Computed values

* a-ZrO2/a-Al2O3 stack, Zr atom (bonded to 6 O at 1.94 to 2.37 Å; 2.1 Å from the defect's centre; 0.4 Å into the amorphous ZrO2 from the interface) at an O vacancy (charge +2; 0.5 Å into the amorphous Al2O3 from the interface) in a stack: DFT-HSE06 (remark: one small model of the interface; includes a wider rearrangement of the stack) ground-state intrinsic atomic orbital (IAO) charge on the zirconium atom 1.65 e
* orthorhombic-phase (100) Hf0.5Zr0.5O2 on top of a-SiO2, Zr atom (bonded to 1 F at 2.13 Å and 6 O at 2.13 to 2.34 Å; bonded to the added F; 1.6 Å into the orthorhombic Hf0.5Zr0.5O2 from the interface) at an O vacancy with added F (charge 0; spin moment 1 μB; 0.7 Å into the orthorhombic Hf0.5Zr0.5O2 from the interface) in a stack: DFT-HSE06 (remark: one small model of the interface; the alloy is an ordered stand-in) ground-state intrinsic atomic orbital (IAO) charge on the zirconium atom 1.34 e